Simulation summary

HISS predicts that a defect complex of an O vacancy and 2 N substituted for 2 adjoining O in the vicinity of the a-SiO2–a-InGaZnO4 interface (structural model 2) (3.2 Å deep in a-InGaZnO4, measured from interface 1) (remark: one site in one model; a metastable level in HSE06; the glass itself may hold the carrier; the defect moves or rebonds away from this site; includes a wider rearrangement of the stack; the same calculation in HSE06 missed its lab check) has a transition level above valence band of amorphous InGaZnO4 (+3/+2) of 2.98 eV and a transition level above valence band of amorphous InGaZnO4 (+2/+1) of 3.22 eV. HISS predicts that interstitial H near the interface of amorphous Al2O3 on amorphous InGaZnO4 (1.7 Å into the amorphous InGaZnO4 from interface 2, bonded to 1 O at charge +1, bonded to 1 In at charge -1) (remark: one site in one model; one charge is only metastable; the glass itself may hold the carrier; the same calculation in HSE06 missed its lab check) has a transition level above valence band of amorphous InGaZnO4 (+1/-1) of 3.89 eV.